At the r2SCAN level, monoclinic Rb2NbO3F (Cm) shows a decomposition energy ΔEd (compound minus competing phases) of -14 meV per atom.